NbTiGe2 (P2/m) by r²SCAN+SOC → enthalpy of formation -0.37 eV/atom
Si2Al (P4/mmm), on the lattice of Ga2Al by WC → density of electronic states g(E) within roughly 0.2 eV on either side of the Fermi level 0.508 states/eV per atom
Mn2AlSi (I4mm, No. 107) by OFR2 → average volume per atom 12.7 Å^3/atom
SrTiF5 (C2/c, No. 15), at 6 GPa by PBEsol+SOC → highest spin magnetic moment among all atomic sites 0.875 μ_B, largest magnitude of the atomic orbital moment μ_L 0.035 μ_B
BaAl2SiSe6 (P1, No. 1), +2.4% biaxial strain in the (010) plane by r²SCANh → calculated minimum direct energy gap 3.619 eV
double perovskite Ba2YSbO6 (Fm-3m) by PET-OMAD-S (machine-learned potential) → lowest q = 0 optical phonon frequency ν_opt (minus sign if imaginary) -47.36 cm^-1
YZrSnC (P-6m2) by DFT-PBEsol → C33 206.2 GPa, C44 67.16 GPa, ν_VRH 0.236, isotropic aggregate V_P 5.543 km/s, polycrystalline transverse sound velocity 3.259 km/s, Debye temperature Θ_D from the average sound velocity 400.4 K
NaAg4Br5 (I4/mmm, No. 139), -1.6% biaxial strain in the (001) plane by MACE-MPA-0 (machine-learned potential) → lowest q = 0 optical phonon frequency ν_opt (minus sign if imaginary) 20.93 cm^-1
Ga2AlP2N (I-4m2, No. 119) by DFT-PBEsol (remark: without LO-TO splitting) → top zone-centre optical mode 514 cm^-1
Zr2PdSi2 (Immm) by DFT-HSE06 → density of electronic states g(E) within roughly 0.2 eV on either side of the Fermi level 0.447 states/eV per atom, Hill shear modulus 101.9 GPa, Young's modulus E in the Hill approximation 253.0 GPa, ν_VRH 0.242, isotropic aggregate V_P 6.637 km/s, polycrystalline transverse sound velocity 3.873 km/s
TiRh3In2 (P4/mmm) by optB86b-vdW → calculated VBM–CBM gap 0.00 eV
Cu3Au-type ScIr3 by DFT-PBEsol → density of electronic states g(E) within roughly 0.2 eV on either side of the Fermi level 1.032 states/eV per atom, average Fermi velocity 4.042 10⁵ m/s, Hill shear modulus 129.9 GPa, Young's modulus E in the Hill approximation 336.5 GPa, C11 374.5 GPa, C12 223.9 GPa
MgGa2SeS2Te (P1, No. 1) by PBEsol+D3(BJ) (remark: doubtful: it includes the strain energy of another functional's geometry) → mixing enthalpy with respect to P1 MgGa2Se3Te and P1 MgGa2S3Te 0.095 meV atom⁻¹
LaSn (Cmcm, No. 63) by DFT-PBEsol → enthalpy of formation -0.84 eV/atom
CsLiGeF6 (P312, No. 149), +1.5% biaxial strain in the (0001) plane by DFT-r2SCAN → E_strained − E_unstrained 1.205 meV atom⁻¹, average in-plane stress (tensile positive) 0.748 GPa
Sr2Ca2Mg2AsP3 (Cm, No. 8), +0.75% shear strain between [001] and [010] by DFT-PBEsol (remark: without LO-TO splitting) → top zone-centre optical mode 345 cm^-1